monoclinic cesium neodymium tetraphosphate (P2₁/c) was studied in HSE06 (remark: 4f levels left out), where its calculated band gap equals 7.54 eV.

monoclinic Ba₂Ca₃Ag₂ (C2/m) was studied in r2SCAN, where its calculated band gap equals 0.00 eV.

Within HSE06, orthorhombic VW₄O₁₂ (Fmmm) is found to have a calculated band gap of 0.00 eV.

triclinic Cs₂Ru(NO)(C₂O₄)Cl₃ (P-1) was studied in HSE06, where its calculated band gap equals 3.32 eV.

Within HSE06, K2ScPuO6 (Fm-3m) is found to have a calculated band gap of 2.90 eV.

Within HSE06, monoclinic Rb₃NdY₂S₆ (C2/m) (remark: 4f levels left out) is found to have a calculated band gap of 3.21 eV.

tetragonal CoIrPd (I4mm) was studied in HSE06, where its calculated band gap equals 0.00 eV.

Within HSE06, monoclinic LiTaSe₃ (C2) is found to have a calculated band gap of 1.08 eV.

Within HSE06, TlBaVS4 (P21/m) is found to have a calculated band gap of 2.44 eV.

triclinic C₁₄H₃₀N₈O₄Pt (P-1) was studied in HSE06, where its calculated band gap equals 3.55 eV.

tetragonal KLiZn₂O₃ (P4₂/mnm) was studied in r2SCAN, where its calculated band gap equals 2.46 eV.

monoclinic BaYGaS₄ (P2₁/m) was studied in HSE06, where its calculated band gap equals 2.65 eV.

Within r2SCAN+U, tetragonal CrZrF₆ (I4/mmm) is found to have a calculated band gap of 2.00 eV.

Within HSE06, monoclinic Ca₂(Cl₂)(SO₄)₂ (C2/m) is found to have a calculated band gap of 3.89 eV.

Within r2SCAN+rVV10, triclinic C₁₀H₂₂Cl₂CuN₂O₈S₂ (P-1) is found to have a calculated band gap of 1.09 eV.

Within r2SCAN, Ba4FeGa2S6F4 (Pnma) is found to have a calculated band gap of 1.00 eV.

Within HSE06, trigonal SrMnPtO₆ (P312) is found to have a calculated band gap of 1.13 eV.

Within r2SCAN+rVV10, C12H12BrPS (P-1) is found to have a calculated band gap of 2.60 eV.

Within HSE06, monoclinic TlEu(SO₄)₂ (P2/c) is found to have a calculated band gap of 2.69 eV.

Within HSE06, Ca3Mn2N4 (C2/m) is found to have a calculated band gap of 0.14 eV.

Within HSE06, C17H16N4S (P-1) is found to have a calculated band gap of 2.48 eV.

trigonal La₆Al₂SiSe₁₄ (P3) was studied in HSE06, where its calculated band gap equals 2.40 eV.

Within HSE06, trigonal PbMnBr₆ (P-31m) is found to have a calculated band gap of 0.81 eV.

tetragonal CaLaMo₂O₈ (I-4) was studied in HSE06, where its calculated band gap equals 1.37 eV.